First-principles data

Formula & Symmetry & Case & Method & Remark & Result \\
\hline
Ge & - & point defect B$_\text{Ge}$ & r2SCAN & - & QTAIM charge of the B atom with the defect in the -1 charge state -0.32 e \\
As$_{2}$Se$_{3}$ & C2/m, #12 & point defect B$_\text{As}$, at the 4i position with 6 Se nearest neighbours at 2.69 Å on average & r²SCAN+rVV10 & - & QTAIM charge of the B atom with the defect in the 0 charge state 0.78 e; QTAIM charge of the B atom with the defect in the -2 charge state 0.74 e \\
t-HfO$_{2}$ & - & point defect B$_\text{Hf}$ & r2SCAN & this charge state isn't settled & QTAIM charge of the B atom with the defect in the +3 charge state 2.42 e; QTAIM charge of the B atom with the defect in the +2 charge state 2.44 e; QTAIM charge of the B atom with the defect in the -1 charge state 2.41 e \\
CuAu-I GaAlAs$_{2}$ & - & point defect B$_\text{Ga}$, ordered alloy & r2SCAN & - & QTAIM charge of the B atom with the defect in the 0 charge state 0.27 e \\
3R-MoS$_{2}$ & R3m, #160 & point defect B$_\text{Mo}$ & r²SCAN+rVV10 & this charge state isn't settled & QTAIM charge of the B atom with the defect in the -1 charge state 1.59 e \\
cubic Dy$_{2}$O$_{3}$ & - & point defect B$_\text{O}$ & r2SCAN & - & QTAIM charge of the B atom with the defect in the +5 charge state 2.41 e; QTAIM charge of the B atom with the defect in the +4 charge state 2.41 e; QTAIM charge of the B atom with the defect in the +3 charge state 1.02 e; QTAIM charge of the B atom with the defect in the +2 charge state 0.99 e; QTAIM charge of the B atom with the defect in the 0 charge state -0.69 e; QTAIM charge of the B atom with the defect in the -1 charge state -1.16 e \\
bare GaN(0001)-2×2 surface with Ga adatoms & - & neutral B atom on Ga's site, 1.05 nm² surface cell & r²SCAN+rVV10 & - & Bader charge of the B atom (in an adatom's place) -0.40 e; Bader charge of the B atom (in the top atomic layer (a site that bears an adatom)) 2.15 e; Bader charge of the B atom (in the top atomic layer (a threefold site)) 2.25 e; Bader charge of the B atom (in the third atomic layer) 2.21 e; Bader charge of the B atom (in the fifth atomic layer) 2.20 e \\
HfZrO$_{4}$ & Cmmm, #65 & point defect B$_\text{i}$ & r2SCAN & - & QTAIM charge of the B atom with the defect in the +3 charge state 2.41 e; QTAIM charge of the B atom with the defect in the -3 charge state -0.75 e; QTAIM charge of the B atom with the defect in the -4 charge state -0.93 e; QTAIM charge of the B atom with the defect in the -5 charge state -1.02 e \\